crystal & symmetry & system & theory & remark & result \\
\hline
the aqueous cleavage of the Si-Si bond of SiH2(OH)-SiH2CH3 (a cluster model of carbon-doped silicon) by F⁻ & - & 3 further explicit waters, etchant at 1 mol/L, associative path & ωB97M-V/C-PCM//B3LYP-D4 & this method missed its lab check & Gibbs energy of the reactant complex relative to the separated reactants (25 °C) 21.9 kJ/mol; Gibbs energy of the first intermediate relative to the separated reactants (adduct, 25 °C) 31.3 kJ/mol; Gibbs energy of the second transition state relative to the separated reactants (Si-Si breaks, 25 °C) 73.3 kJ/mol; Gibbs energy of the second intermediate relative to the separated reactants (with the bond broken and a new group on the center, 25 °C) 65.0 kJ/mol; Gibbs energy of the third transition state relative to the separated reactants (2 H transfers, 25 °C) 63.6 kJ/mol; Gibbs energy of the product complex relative to the separated reactants (25 °C) -77.2 kJ/mol \\
second transition state in the aqueous cleavage of the Si-O bond of Si(OSi(OH)3)2F-OSi(OH)3 (a cluster model of SiO2) by HF with H3O⁺ & - & 3 further explicit waters, etchant at 1 mol/L, its parts already together, associative path; at this point: Si-O breaks and H transfer & ωB97M-V/SMD//B3LYP-D4 & - & Si-O Wiberg bond order (bond to the leaving group) 0.44; intrinsic atomic orbital charge on the central Si 1.99 e; intrinsic atomic orbital charge on the leaving O -0.94 e \\
LiIrAl2 & Fm-3m & r2SCAN structure & GGA-PBEsol & - & product ρλ of resistivity and mean free path (constant mean free path) 8.45 ×10⁻¹⁶ Ω m² \\
GaEt3 adsorbed on fluorinated bixbyite In2O3(111), with 10.1 F per nm² & - & coverage 0.56 per nm², reacted: split into GaC4H10 (on F) and C2H5 (on O), 1 Ga-C bond opened & RPBE-D3//r2SCAN+rVV10 & not checked against measurements; electrons probably enter the slab's conduction band, so it's sensitive to the cell and method; one of several forms of this termination; other products may be lower & reactive adsorption energy from the gas (negative if exothermic) -2.30 eV \\
hexagonal SiC & P63mc & interstitial sodium at a (0001) single Shockley-type stacking fault, (4,2) in Zhdanov notation,, 6H, Zhdanov sequence towards the Si face, q = +1 & HSE06 on r2SCAN geometries & not checked against measurements & segregation energy (on the lowest site in or beside the fault, negative if bound, from the side of the polar fault on which the guest's energy is lower) 0.046 eV \\
extra H atom at an interstitial site near the amorphous HfO2/amorphous Al2O3 interface & - & within amorphous Al2O3, 4.6 Å off interface 2, attached to 1 O in charge state q = +1, to 2 Al in charge state q = -1 & HSE & one site in one model; this method missed its lab check & isotropic H-1 hyperfine coupling of the atom with the most spin (charge state 0) 985.6 MHz \\
benzaldehyde adsorbed on amorphous Si2N2O with 1.7 NH2, 3.4 OH and 3.4 NH per nm² & - & coverage 0.85 per nm², intact & ωB97M-V//r2SCAN+rVV10 & not checked against measurements; one small patch, and a learned potential made the glass; the surface is metastable, as it has a lower form & adsorption energy (negative if bound) -0.93 eV \\
isolated system of one neutral chlorine atom and one neutral zirconium atom & - & lowest state identified, spin-unrestricted SCF & scalar-relativistic MP2 & unlike r2SCAN's & net number of unpaired spins (0.35 Å apart) 3; net number of unpaired spins (1 Å apart) 1; net number of unpaired spins (1.3 Å apart) 1 \\
NiAl(110) with 6.5 Cl per nm² on its terrace & - & etch step *AlCl2 + *Cl → AlCl3(g) (the Al is an adatom, and takes Cl from the terrace), 0.92 nm² supercell & r2SCAN+rVV10 & not checked against measurements & desorption energy of the gaseous product 1.80 eV; desorption energy of the gaseous product (from its lowest adsorbed form found) 2.28 eV \\
otherwise clean Si(001)-2×1 with its in-plane lattice constant strained by +3.0% & - & reaction Cl* + H* → HCl(g) (recombinative desorption) at neighbouring atoms of two dimers in one row (Si-Cl and Si-H), 2.51 nm² supercell & transition-state theory on rev-vdW-DF2//r2SCAN+rVV10 & r2SCAN+rVV10 missed its lab check on barriers; a bare dimer is flat rather than buckled in some state; a lower path may exist; on this stretched face a flat dimer may be lower; the products lie above the transition state; the saddle may be that of another motion & log10 of the rate constant of crossing the barrier in s⁻¹ (400 °C) -2.5; log10 of the rate constant of crossing the barrier in s⁻¹ (600 °C) 1.3; log10 of the rate constant of crossing the barrier in s⁻¹ (800 °C) 3.7; log10 of the rate constant of crossing the barrier in s⁻¹ (1000 °C) 5.3 \\
low-density non-crystalline InGaZnO4 (mass density 5.53 g/cm³) & - & O atom (bonded to 2 In and 2 Zn at 2.04 to 2.22 Å), pristine structure from quench run 2 & LAK on r2SCAN geometries & such values missed their lab check; a learned potential made the glass; the sign means little, as η is near 1 & quadrupole coupling C_Q of ¹⁷O 2.65 MHz \\
gaseous GaH3(PMe3) & - & name: trihydrido(trimethylphosphine)gallium & CCSD(T)//ωB97X-D3(BJ) & not checked against measurements; the ion is at best metastable; a dipole-bound anion wouldn't show in this basis & adiabatic electron affinity (the anion is in loosely held pieces) -0.41 eV \\
H2SO4-induced splitting of Si(OH)3-OSi(OH)3 (SiO2 model cluster) at its Si–O bond under aqueous conditions & - & with 3 extra water molecules treated explicitly, 1 mol L⁻¹ preassembled etchant, via an associative pathway & PBE0-D3(BJ)/SMD//B3LYP-D4 & this method missed its lab check & Gibbs energy of the reactant complex relative to the separated reactants (25 °C) 1.6 kJ/mol; Gibbs energy of the first transition state relative to the separated reactants (Si-O forms and H transfer, 25 °C) 58.6 kJ/mol; Gibbs energy of the first intermediate relative to the separated reactants (adduct, 25 °C) 52.9 kJ/mol; Gibbs energy of the second transition state relative to the separated reactants (H transfer, 25 °C) 61.6 kJ/mol; Gibbs energy of the second intermediate relative to the separated reactants (adduct, 25 °C) 58.2 kJ/mol; Gibbs energy of the product complex relative to the separated reactants (25 °C) 26.3 kJ/mol \\
CHC adsorbed on Si-terminated TiSi(210) (axes b < c < a) & - & - & RPBE//rev-vdW-DF2 & the same calculation in rev-vdW-DF2 missed its lab check & formation energy (against CH4(g) and H2(g)) 3.53 eV \\
the reaction C2H4* + O* → CH2CH* + OH* on Mo(111) & - & - & rev-vdW-DF2 & not checked against measurements & reaction energy (each species adsorbed separately) 0.54 eV \\
amorphous InGaZnO_x (In/Ga/Zn molar ratio 3/1/2) & - & O atom (bonded to 1 In and 2 Ga; 2.73 Å from the defect) at interstitial H (charge -1; as H on metal; nearest metals In at 1.7 Å, Ga at 1.9 Å, Zn at 2.9 Å, Ga at 3.0 Å and Ga at 3.2 Å) & LAK on r2SCAN geometries & such values missed their lab check; a learned potential made the glass; usually not the lowest form at this charge & quadrupole coupling C_Q of ¹⁷O 5.94 MHz \\
gas-phase reaction Ti(NH2)2(NMe2)2 → Ti(NH2)2(NMe2) + NMe2 & - & - & ωB97M-V//PBE0-D3(BJ) & not checked against measurements; unsure, as CCSD(T) disagrees & bond dissociation enthalpy at 298 K 302.5 kJ/mol; Gibbs energy of reaction at 298 K and 1 bar 245 kJ/mol; Gibbs energy of reaction at 500 K and 1 bar 206 kJ/mol; Gibbs energy of reaction at 700 K and 1 bar 167 kJ/mol \\
an O vacancy with added F near the interface of amorphous HfO2 on amorphous In3GaZn2O8 & - & 0.8 Å into the amorphous HfO2 from interface 1 & r²SCAN & one site in one model; the defect moves or rebonds away from this site; a lower structure may be missing; not checked against measurements & binding energy (positive if bound) relative to a free F atom (Fermi level at the VBM of amorphous In3GaZn2O8) 3.39 eV; binding energy (positive if bound) relative to a free F atom (Fermi level at mid-gap of amorphous In3GaZn2O8) 3.98 eV; binding energy (positive if bound) relative to a free F atom (Fermi level at the CBM of amorphous In3GaZn2O8) 4.57 eV \\
the gas-phase reaction AlF2Cl → AlFCl + F & - & - & PBE0-D3(BJ) & - & Al-F distance to the leaving ligand in the reactant 1.631 Å; total Wiberg-Mayer bond order to the leaving ligand 0.66; relaxed force constant of the bond that breaks 500 N/m; Bader charge on the leaving ligand in the reactant -0.86 e; electronic dissociation energy to unrelaxed fragments 623 kJ/mol \\
Si3N4 on the polar faces of GaN & - & N atom (bonded to 1 H at 1.02 Å and 3 Ga at 1.92 to 1.94 Å; 0.9 Å into the GaN from the interface at the N face (000-1) of GaN) in a stack & r2SCAN ΔSCF on HSE06 geometries & atoms' shifts narrowly missed their lab check; one small model of the interface & core-level N 1s binding-energy shift (relative to the mean line inside the GaN) 0.84 eV \\
the gas-phase reaction NbF4(OEt) → NbF4 + OEt & - & - & a collision-limit estimate on ωB97M-V//PBE0-D3(BJ) & not checked against measurements & log10 of an upper bound on the high-pressure rate constant in s⁻¹ (200 °C) -21.8; log10 of an upper bound on the high-pressure rate constant in s⁻¹ (300 °C) -14.6; log10 of an upper bound on the high-pressure rate constant in s⁻¹ (400 °C) -9.5 \\
bare α-Al2O3(0001) & - & reaction CCTBA → CO* + C11H10Co2O5* (dissociative adsorption), 1.37 nm² cell & rev-vdW-DF2//r2SCAN+rVV10 & r2SCAN+rVV10 missed its lab check on barriers; a lower path may exist & transition-state energy (relative to the separated reactants) 0.51 eV; reverse barrier 0.34 eV \\
the reaction Al(CH3CH(CH3)O)I* → AlI* + CH3CH(CH3)O* on Al-terminated γ-TiAl(110) & - & - & r2SCAN+rVV10//rev-vdW-DF2 & the same calculation in rev-vdW-DF2 missed its lab check; the slab's lower magnetic state isn't used & activation barrier from the adsorbed reactant 0.76 eV \\
a-SiO2 surface at a coverage of 4.1 OH/nm² & - & band of the rock of CH3 bonded to Si (the highest in wavenumber of 3 such; 2 modes per cell) at the reacting site before the step O-H* + O-SiMe2(NMe2)* → (O)2SiMe2* + HNMe2 (earlier: SiMe2(NMe2)2 binds at O-H and loses NMe2 as HNMe2), 1.5 nm² surface cell & GGA-PBEsol & such values missed their lab check in r2SCAN+rVV10; one small patch, and a learned potential made the glass & harmonic wavenumber (intensity-weighted mean) 813 cm-1 \\